Calculated properties

BaSrCa2Te8 [P422] by r2SCAN → formation energy -1.30 eV per atom
Cd2SnSiP4 [I-4] by PBEsol → formation energy -0.15 eV per atom
Mg3Y2Lu2Co2 [P2/m] by HSE06 → formation energy -0.03 eV per atom
Ba3SiO5 [P-43m] by PBEsol → formation energy -2.84 eV per atom